First-principles data

Formula & System & Method & Remark & Total electron-impact ionization cross section at 10 eV [Å²] & Total electron-impact ionization cross section at 12 eV [Å²] & Total electron-impact ionization cross section at 15 eV [Å²] & Total electron-impact ionization cross section at 20 eV [Å²] & Total electron-impact ionization cross section at 30 eV [Å²] & Total electron-impact ionization cross section at 50 eV [Å²] \\
\hline
gaseous NbCl2 & name: niobium dichloride & binary-encounter-Bethe (BEB) theory on Hartree-Fock orbitals with an ωB97M-V threshold & not checked against measurements; Hartree-Fock's electronic state may differ from DFT's & 0.206 & 0.543 & 2.01 & 4.85 & 8.18 & 10.6 \\
gaseous Ir(allyl)(CO)3 & name: (allyl)tricarbonyliridium & binary-encounter-Bethe (BEB) theory on Hartree-Fock orbitals with an ωB97M-V threshold & not checked against measurements; Hartree-Fock's electronic state may differ from DFT's & 0.327 & 1.10 & 2.72 & 6.01 & 12.3 & 18.0 \\
gaseous GeMeCl & name: chloro(methyl)germanium & binary-encounter-Bethe (BEB) theory on Hartree-Fock orbitals with an ωB97M-V threshold & not checked against measurements & 0.192 & 0.632 & 1.91 & 4.32 & 7.42 & 9.61 \\
gaseous IrH(PF3)3 & name: hydridotris(trifluorophosphine)iridium & binary-encounter-Bethe (BEB) theory on Hartree-Fock orbitals with an ωB97M-V threshold & not checked against measurements; Hartree-Fock's electronic state may differ from DFT's & 0.152 & 0.550 & 1.79 & 4.03 & 9.89 & 16.5 \\